First-principles data

We ran r2SCAN on ordered CuGaS$_{0.5}$Se$_{1.5}$ (C2, No. 5) and found that its bulk modulus is 73 GPa.

We ran PBEsol on MnCu2Ga (Fm-3m) and found that its bulk modulus is 143 GPa.

We ran PBEsol on Cd4Zn2Al (I4/mmm) and found that its bulk modulus is 57 GPa.

When RaHfO$_3$ (Pm$\bar{3}$m, No. 221) is calculated with PET-MAD-S 1.6 (machine-learned potential), the bulk modulus is 147 GPa.

When SnPtS$_2$Se$_2$ (C2/m, No. 12) is calculated with PET-MAD-S 1.6+D3(BJ) (machine-learned potential), the bulk modulus is 42 GPa.

We ran PBEsol on I₂SeSn₃Te (Cm) and found that its bulk modulus is 19 GPa.

When MgCu$_4$In (F$\bar{4}$3m, No. 216) is calculated with PBEsol, the bulk modulus is 115 GPa.

When Rh2CuAl3 (P3m1) is calculated with PET-MAD-S 1.6 (machine-learned potential), the bulk modulus is 135 GPa.

We ran PBEsol on LiRhS$_2$ (P$\bar{3}$m1, No. 164) and found that its bulk modulus is 75 GPa.

We ran PET-OMat-S+D3(BJ) (machine-learned potential) on AlB$_4$N$_5$ (Imm2, No. 44) and found that its bulk modulus is 320 GPa.

We ran PBEsol on NiAuIn (Imma, No. 74) and found that its bulk modulus is 118 GPa.

We ran PBEsol on La$_2$AuSb (P4/mmm, No. 123) and found that its bulk modulus is 68 GPa.

We ran PET-MAD-S 1.6+D3(BJ) (machine-learned potential) on BaMgNF (P4/nmm, No. 129) and found that its bulk modulus is 67 GPa.

When TaVB$_4$ (P6/mmm, No. 191) is calculated with PET-OMAD-S (machine-learned potential), the bulk modulus is 254 GPa.

When V2MoRu (P4/mmm) is calculated with PET-OMAD-S (machine-learned potential), the bulk modulus is 238 GPa.

We ran PBEsol on PtPdSn4 (P4/mmm) and found that its bulk modulus is 98 GPa.

We ran HSE06 on Y$_2$AgO$_2$ (I4/mmm, No. 139) and found that its bulk modulus is 79 GPa.

When ordered In$_{1.5}$Ga$_{0.5}$STe$_2$ (P1, No. 1) is calculated with PET-OMat-S (machine-learned potential), the bulk modulus is 17 GPa.

When Ba2LuAuO6 (Fm-3m) is calculated with PET-MAD-S 1.6+D3(BJ) (machine-learned potential), the bulk modulus is 136 GPa.

When B$_7$P$_4$Sb$_3$ (R3m, No. 160) is calculated with PBEsol, the bulk modulus is 133 GPa.

We ran PBEsol on BaCdSn (P6$_3$/mmc, No. 194) and found that its bulk modulus is 34 GPa.

We ran PBEsol on W$_8$Pd (I4/mmm, No. 139) and found that its bulk modulus is 301 GPa.

We ran r2SCAN on Sn$_2$PbSi (C2, No. 5) and found that its bulk modulus is 46 GPa.

We ran rVV10 on ordered In$_{0.5}$Ga$_{0.5}$S$_{0.5}$Se$_{0.5}$ (Pm, No. 6) and found that its bulk modulus is 31 GPa.

We ran PET-MAD-S 1.6 (machine-learned potential) on CaYIr$_2$Ga (Imm2, No. 44) and found that its bulk modulus is 110 GPa.

We ran r2SCAN on WTi$_2$Si$_6$ (C222, No. 21) and found that its bulk modulus is 177 GPa.

We ran MACE-MPA-0 (machine-learned potential) on MgTa$_2$Se$_6$ (Imm2, No. 44) and found that its bulk modulus is 46 GPa.

We ran PBEsol on Ta$_2$VCo$_2$Ni (C2/m, No. 12) and found that its bulk modulus is 253 GPa.

We ran PBEsol on BaAg2AuZn (I4mm) and found that its bulk modulus is 63 GPa.

We ran HSE06 on Mo$_3$B$_4$ (Immm, No. 71) and found that its bulk modulus is 337 GPa.

When ordered Ba$_{0.5}$Ca$_{0.5}$CdAg (P$\bar{3}$m1, No. 164) is calculated with PBEsol, the bulk modulus is 39 GPa.

When YCN$_2$F (Cmcm, No. 63) is calculated with LDA, the bulk modulus is 104 GPa.